Computed values

Crystal  Space group  Method  Remark  Result
trigonal CaMg<sub>2</sub>As<sub>2</sub> (10-11) on a hexagonal BeO (10-10) substrate  -  r2SCAN+rVV10 with HSE06 band edges  -  ΔE<sub>v</sub> (film relative to the substrate) 4.77 eV; ΔE<sub>c</sub> (film relative to the substrate) -2.98 eV
Nb<sub>3</sub>GaC  Pm-3m, No. 221  DFT (r2SCAN)  -  magnetization M 0.3 μ_B/atom
F-43m YNiSb(100) on Fm-3m MgO(100)  -  r2SCAN+rVV10 with HSE06 band edges  -  ΔE<sub>v</sub> (film relative to the substrate) 3.88 eV; ΔE<sub>c</sub> (film relative to the substrate) -2.41 eV
monolayer GaSe on Os(10-10)  -  r2SCAN+rVV10  -  work of separation without relaxation 1.16 J/m2; interfacial separation d<sub>int</sub> 2.42 Å; work function Φ of the contact 5.13 eV; vacuum level shift on adding the 2D layer -0.837 eV
face-centered cubic Al (111) on NaCl-type KI (110), coincidence cell 3  -  r2SCAN+rVV10  -  minimum interfacial distance 3.33 Å; interface dipole 0.752 eV
hexagonal CdS (10-10) on tetragonal BaWO<sub>4</sub> (101)  -  r2SCAN+rVV10  -  work of separation 0.554 J/m2; minimum interfacial distance 2.26 Å; interface dipole 1.72 eV
fcc Cu (111) on rhombohedral LiNbO<sub>3</sub> (11-20)  -  r2SCAN+rVV10  this method failed a lab check: work of separation  work of separation 0.926 J/m2
sodium hafnate (Na<sub>2</sub>HfO<sub>3</sub>)  Pnma, No. 62  DFT (r2SCAN)  -  volume per atom 14 Å3/atom